DFT results

SnO(SO4) (C2/c) by r2SCAN => modulus of rigidity 39 GPa, elastic modulus (E) 100 GPa
Ac1 Cl1 S1 (Pbca, #61) by r2SCAN+rVV10 => bulk modulus B0 49 GPa
hexagonal Bi2Ge2Te5 by the study of doping limits (r2SCAN+rVV10, against HSE06's band edges) => depth of the n-type pinning level below the bottom of the conduction band 0.70 eV, p-type pinning level E_pin − E_VBM 0.30 eV, larger of the doping-limit offsets EC − E_lim(n) and E_lim(p) − EV 0.70 eV
Al1 Be1 Ga4 Ir6 (C2/m, #12), (221) slab by r2SCAN => surface formation energy 1.76 J/m²
SnSi2N4 (R-3), (10-10) surface by r2SCAN => surface formation energy 2.24 J/m²
YAl3I12 (R3c) by r2SCAN+rVV10 => ρ 4.37 g cm⁻³, decomposition energy (negative if stable) 77 meV per atom, cohesive energy 2.94 eV per atom
Al1 Co1 Y1 (Imma, #74) by r2SCAN => V/N 17.6 Å^3/atom
Ag3VTe4 (P-43m) by r2SCAN+rVV10 => E_form -0.14 eV per atom
V6MoTc2 (C2/m) by r2SCAN => average formation energy E_f for a vacancy set 3.56 eV
Cs2MoS4 (Pnma) by r2SCAN+rVV10 => computed minimum vertical gap between the valence and conduction bands 1.97 eV
B13 C3 N12 (P-6, #174) by r2SCAN => V/N 9.5 Å^3/atom
Ca8Ta16O31 (Pm), (001) surface by r2SCAN => surface formation energy 1.28 J/m²